According to ωB97M-V/SMD//B3LYP-D4 with no outer waters, aqueous [MnCl3(H2O)3] (octahedral, quintet) has a smallest Mn–Cl Wiberg bond index (WBI) of 0.50, a largest WBI among the Mn–Cl bonds of 0.58, a lowest Mn–O(H2O) WBI of 0.14 and a max Wiberg BO for Mn–aqua bonds of 0.22.